Computed values

When the reaction O-[C6H15Si]* + HfCl4 → O-HfCl3* + [C6H15Si]Cl at a full inhibitor layer of butyl(dimethylamino)dimethylsilane (bound by SiMe2(nBu)(NMe2) + H* → SiC6H15* + C2H7N; 2.1 per nm²), less one molecule per cell, on non-crystalline SiO₂ with 4.1 surface OH groups per square nanometer (1.45 nm² cell, gas at 10 Pa) is calculated with transition-state theory on ωB97M-V//r²SCAN+rVV10 (remark: not checked against measurements; one patch of a glass that a learned potential made; the slab has a lower form; with estimated vibrations), the log10[k(250 °C)/s⁻¹] for the adsorbed precursor state reacting is -1.3.

We ran LAK on r²SCAN geometries on tungsten-doped β-Ga₂O₃ (C2/m) at a doping level of 9.5×10²⁰ cm⁻³ (2.5% of the gallium sites) (periodic array of neutral dopants, site beside 6 O, at the undoped r2SCAN lattice, no spin-orbit coupling) (remark: not checked against measurements; dopant states pin the Fermi level, so the carrier count is an estimate) and found that its VBM shift upon doping, with host-core alignment is -0.025 eV, its VBM spectral weight is 99 %, its fraction of the valence band edge state on tungsten is 0.1 %, its minority-minus-majority spin splitting of the valence band maximum (VBM) is 0.011 eV, its dopant-induced CB edge shift (host-core reference) is 0.060 eV and its unfolded weight at the conduction band edge E_c is 78 %.

When the aqueous conversion of [Y(C2O4)(H2O)7]⁺ (tricapped trigonal prismatic, singlet, ligand bound by 2 carboxyl O) to [Y(C2O4)(H2O)5]⁺ (capped trigonal prismatic, singlet, ligand bound by 2 carboxyl O) (balanced by liquid water; ligand, in any protonation state: oxalate) is calculated with r²SCAN-D4/SMD//B3LYP-D4 with no outer waters (remark: not checked against measurements), the ΔG° at 25 °C is -8.7 kJ mol⁻¹.

We ran RPBE//r²SCAN+rVV10 on the etch step *MoF2 + *F → MoF3(g) (the Mo is an adatom, and takes F from the terrace) on Mo(110) at a terrace loading of 0.9 F/nm² (1.12 nm² cell) (remark: not checked against measurements; the open-shell product is less sure) and found that its overall barrier height with desorption, max(E_j − E_i) for state j after state i is 3.27 eV.

When the reaction Hf(CH3COO)* + 3 F* → Hf vacancy + HfF3(CH3COO)(g) at a top Hf atom (originally bonded to 6 F) on HfF4(100) (1.52 nm² cell) is calculated with HSE06-D3(BJ)//r²SCAN+rVV10 (remark: not checked against measurements), the energy cost of releasing the etch product from the surface into the gas phase is 4.09 eV.

When the gas-phase dissociative electron attachment e⁻ + CuH(vtms) → CuH⁻ + SiMe3(vinyl) (vtms: vinyltrimethylsilane) is calculated with r²SCAN-D4//ωB97X-D3(BJ) (remark: not checked against measurements), the thermodynamic energy threshold E_thr at 0 K is 0.96 eV.

We ran r²SCAN on r²SCAN+rVV10 geometries on one triplet O2 molecule in amorphous Si₂N₂O network (at one cell's lowest site, centred 2.42 Å from the nearest atom of the undisturbed glass, closest contact O to O 2.54 Å) (remark: not checked against measurements; a learned potential made the glass; the search can miss sites where the gas takes an electron or reacts) and found that its solution energy (relative to the free gas, negative if bound) is 0.63 eV.

We ran transition-state theory with Eckart tunneling on PBE0-D3(BJ)//ωB97X-D3(BJ) on the gas-phase oxidative addition MoCp2 + H2O → MoHCp2(OH) (remark: the same calculation in ωB97M-V missed its lab check on rates; needs a change of spin, so may be far slower; may be far slower at low pressure) and found that its log10 of the HPL rate coefficient (cm³ molecule⁻¹ s⁻¹) on the singlet PES at 100 °C is -21.6, its log10 of the HPL rate coefficient (cm³ molecule⁻¹ s⁻¹) on the singlet PES at 200 °C is -20.1, its log10 of the HPL rate coefficient (cm³ molecule⁻¹ s⁻¹) on the singlet PES at 300 °C is -19.0 and its log10 of the HPL rate coefficient (cm³ molecule⁻¹ s⁻¹) on the singlet PES at 400 °C is -18.2.

We ran LAK + Boltzmann transport on (110) face of CsCl-type IrAl with an isolated Ir adatom in each surface cell (101 Å² surface cell) (remark: the same calculation in r2SCAN missed its lab check on pure metals; a wider cell would probably scatter more) and found that its 1 - p (0 for a specular surface) is 0.328, its ⟨Δρ·d⟩ per surface, average over current directions, thick film is 16.02 μΩ cm nm, its thickness-normalized surface resistivity contribution, Δρ·t per surface, thick film, [001] current direction is 5.69 μΩ cm nm, its thickness-normalized surface resistivity contribution, Δρ·t per surface, thick film, [1-10] current direction is 26.65 μΩ cm nm, its diffuse scattering cross section per defect is 4.3 Å² and its increase in ρt over the clean surface, normalized to 1 defect per nm² is 2.12 μΩ cm nm.

We ran CCSD(T)//ωB97X-D3(BJ) on the gas-phase DI process e⁻ + Pb(OH)₃ → 2e⁻ + Pb(OH)₂⁺ + OH (remark: not checked against measurements) and found that its thermodynamic energy threshold E_thr at 0 K is 10.48 eV.

We ran B2GP-PLYP-D3(BJ)//ωB97X-D3(BJ) on gaseous CHFCl2 (name: dichlorofluoromethane) (remark: not checked against measurements; not a one-electron transition, so may not be a spectrum's first strong band) and found that its vertical detachment energy of the anion (weakly bound fragments) is 4.11 eV.

We ran LAK on r²SCAN geometries on an O atom (bonded to 3 In, 1 Ga and 1 Zn; to 2 In, 1 Ga and 1 Zn without the defect; 3.81 Å from the defect) at interstitial H (charge +1; as a hydroxyl; nearest metals Zn at 2.3 Å, Ga at 2.5 Å, In at 2.6 Å, Zn at 2.8 Å and In at 2.9 Å) in low-density amorphous InGaZnO₄ (5.53 g/cm³) (remark: such values missed their lab check; a learned potential made the glass) and found that its ¹⁷O NMR quadrupolar coupling parameter C_Q is -1.83 MHz.